Computed values

We ran r2SCAN+rVV10 on monoclinic InSAt in P2₁/c and found that its avg. Bader charge (In) is 1.23 e, its avg. Bader charge (S) is -0.89 e and its avg. Bader charge (At) is -0.34 e.
When Rb5Zr4F21 in P21 is calculated with r²SCAN, the r²SCAN bandgap excluding SOC is 6.68 eV.
When orthorhombic CaAl₄Se₇ in Pmn2₁ is calculated with r2SCAN+rVV10, the energy separation ΔE to the next valence band is 0.00 eV.
We ran r2SCAN+rVV10 on trigonal CaPaUS₆ in P-31c and found that its ΔE to next VB (same spin) is 0.00 eV and its magnitude of the VBM offset between spin channels is 0.43 eV.